{"formula": "HCHO adsorbate on non-crystalline Al2O3 with an areal density of 7.2 OH groups per nm²", "case": "non-dissociative adsorption, θ = 0.90 nm⁻²", "xc": "r²SCAN+rVV10", "remark": "not checked against measurements; one small patch, and a learned potential made the glass; the surface is metastable, as it has a lower form; at best metastable, as a reacted form is lower in r2SCAN+rVV10", "binding energy to the surface (negative if bound) [eV]": -0.93}
{"formula": "Ge-Ge bond scission by HF(aq) in GeH(SiH3)2-GeH3 (a molecular model of SiGe)", "case": "3 additional explicit water molecules, 1 M etchant, direct pathway without adduct formation", "xc": "PBE0-D3(BJ)/SMD//B3LYP-D4", "remark": "this method missed its lab check", "complexation free energy at 25 °C (reactant complex minus separated reactants) [kJ/mol]": 27.1, "Gibbs energy of activation Δ‡G at 25 °C referenced to the separated reactants (Ge–F bond making, Ge–Ge bond breaking, 4 hydrogen transfers) [kJ/mol]": 174.8, "free energy of the product complex with respect to the isolated reactants at 25 °C [kJ/mol]": 61.8}
{"formula": "an isolated pair of neutral As and Rh atoms", "case": "lowest electronic state found, relative to the separate atoms", "xc": "scalar-relativistic ωB97M-V", "remark": "not checked against measurements", "E_int at R = 0.7 Å [eV]": 684.6, "E_int at R = 0.8 Å [eV]": 420.2, "E_int at R = 0.9 Å [eV]": 263.9, "E_int at R = 1 Å [eV]": 165.8, "E_int at R = 1.1 Å [eV]": 102.5, "E_int at R = 1.2 Å [eV]": 62.42}
{"formula": "SiC", "sg": "#186", "case": "γ-line for a rigid shift of 1/3[-1-123] on the (11-22) plane, cut between adjacent atomic planes with a spacing of 0.99 Å", "xc": "r2SCAN", "remark": "not checked against measurements", "unstable stacking energy, atoms relaxed laterally as well as along the fault normal [mJ/m²]": 5080, "u_max/u_slip on the γ-line, relaxed both normal to the plane and sideways": 0.75}
{"formula": "W(110) (clean surface)", "case": "reaction Mo(PhEt)2 → C16H19Mo* + H* (by C-H scission; Mo(PhEt)2 = bis(ethylbenzene)molybdenum) at a full inhibitor layer of aniline (bound by aniline → C6H6N* + ½ H2; 2.0 per nm²), less one molecule per cell,, A = 1.48 nm² per cell", "xc": "r²SCAN+rVV10", "remark": "not checked against measurements", "Ea from the adsorbed state [eV]": 0.34}
{"formula": "an O vacancy in amorphous InGaZnO4 of low density (5.24 g/cm³)", "case": "mean over samples, Fermi level at the conduction band minimum, against ½O2", "xc": "HSE06 (relaxed in HSE06)", "remark": "a learned potential made the glass; not checked against measurements", "formation energy at the most stable site in charge state +2 [eV]": 2.45, "formation energy at the most stable site in charge state 0 [eV]": 2.36}
{"formula": "α-quartz SiO2(0001) with 9.7 geminal silanols per nm²", "case": "ordered monolayer of the aminosilane C10H17NSi (O-H* + R-SiMe2(NMe2) → O-SiMe2R* + HNMe2, R = phenyl), 2.44 molecules per nm², 2 per cell", "xc": "r²SCAN+rVV10 on rev-vdW-DF2 geometries", "remark": "this kind of calculation missed its lab check; such changes were mostly too negative", "coating-induced work function change Δφ from the vacuum level shift under flat-band conditions [eV]": -1.01}
{"formula": "CH3C(CH)CH2* + O* → CH3C(CH)CH* + OH* on Mo(321)", "xc": "RPBE//rev-vdW-DF2", "remark": "not checked against measurements", "surface reaction energy ΔE, each adsorbate in its own cell [eV]": 0.08}
{"formula": "2H-MoSe2", "sg": "#194", "case": "Se-site Br (Br_Se)", "xc": "DD-RSH-CAM", "remark": "this method missed its lab check", "most positive stable charge state [e]": 1}
{"formula": "N-covered Ru(0001) at a coverage of 11.9 N atoms/nm², starting from the clean surface", "case": "surface area of 0.76 nm² per cell", "xc": "r²SCAN+rVV10", "remark": "a rebuilt layer, which a real surface needn't reach; from a provisional projection", "initial-state average ICOHP of the back bonds to Ru left unbroken, for surface Ru that gains 1 added N neighbors [eV]": -1.52, "mean ICOHP of the intact Ru–Ru back bonds after modification, for surface Ru bonded to 1 added N [eV]": -1.36}
{"formula": "regular O atom near the a-Al2O3/a-InGaZn4O7 interface", "case": "1.0 Å into the amorphous InGaZn4O7 from interface 1, total charge +1, reaction: among the atoms of O-H, a step that breaks Zn-O and O-H and forms In-O and O-H", "xc": "r2SCAN", "remark": "one path at one site in one model; not checked against measurements", "reaction energy (negative = exothermic) [eV]": 0.61}
{"formula": "product complex of the gas-phase oxygen transfer MoCl4 + N2O → MoOCl4 + N2", "case": "triplet state", "xc": "r²SCAN-D4//ωB97X-D3(BJ)", "remark": "not checked against measurements", "H_rel (298 K, separated reactants as zero) [kJ/mol]": -146.5}
{"formula": "bare RuAl(110)", "case": "N atom (bonded to 2 C and Sn, and to Ru of the surface; one of 2 alike) of intact adsorbed Sn(NMe2)4, coverage 1.00 per nm²", "xc": "r²SCAN+rVV10", "remark": "partly dissociated, with a bond stretched by over 18%; at best metastable, as a reacted form is lower", "min. N-C bond distance [angstrom]": 1.44, "max. N-C bond distance [angstrom]": 1.46, "d_N-Sn [angstrom]": 2.43, "adsorbate–substrate bond distance d(N–Ru) [angstrom]": 2.14, "z coordinate relative to the highest non-hydrogen atom of the slab without adsorbate [angstrom]": 2.3}
{"formula": "H3PO4-mediated Si–N bond breaking with H3O⁺ participation in the Si(NH2)2(OH)-NHSiH3 cluster model of SiN_x in aqueous media", "case": "extra explicit H2O: 3, etchant: 1 mol/L, preassociated, mechanism: associative", "xc": "PBE0-D3(BJ)/SMD//B3LYP-D4", "remark": "this method missed its lab check", "complexation free energy at 25 °C (reactant complex minus separated reactants) [kJ/mol]": -44.2, "G(TS1) − G(separated reactants) for Si–O formation at 25 °C [kJ/mol]": -36.0, "relative free energy ΔG of the adduct IM1 at 25 °C (separated reactants taken as zero) [kJ/mol]": -101.1, "relative Gibbs energy of TS2 (hydrogen transfer, 25 °C, separated reactants as zero) [kJ/mol]": -59.7, "ΔG(IM2) relative to isolated reactants (adduct, T = 25 °C) [kJ/mol]": -74.3, "TS3 free energy referenced to the free reactants (H transfer, 25 °C) [kJ/mol]": -63.7}
{"formula": "ferroelectric TaLiO3", "case": "Li-site Y (Y_Li)", "xc": "HSE06", "remark": "this charge state isn't settled", "shortest Y–O bond length, q = +2 [angstrom]": 2.15, "Y off-site displacement, q = +2 [angstrom]": 0.32}
{"formula": "BF3 in the solid state", "case": "P-1 molecular crystal with 8 formula units in the primitive unit cell", "xc": "r²SCAN+rVV10//rev-vdW-DF2", "remark": "the same calculation in rev-vdW-DF2 missed its lab check on differences between like compounds; melting and decomposition are ignored", "common logarithm of the equilibrium vapor pressure in Pa at -200 °C": -12.3, "common logarithm of the equilibrium vapor pressure in Pa at -150 °C": -2.0, "common logarithm of the equilibrium vapor pressure in Pa at -100 °C": 2.2, "common logarithm of the equilibrium vapor pressure in Pa at 25 °C": 6.5, "T_sub at a vapor pressure of 1 Torr [K]": 172}